Simulation summary

Calculations on the (110) surface plane of tetragonal V2Sn (space group I4/mmm) (t_film = 4.6 Å) with r2SCAN yield a work function of 4.75 eV.
With PBEsol, we obtain for the neutral point defect V_Mo (next to 2 Mo and 6 Ta) in tetragonal Ta3Mo5 (space group P4/mmm) (32 atoms/cell) a D(E) averaged from about 0.4 eV below to about 0.4 eV above E_F of 0.679 states/eV per atom.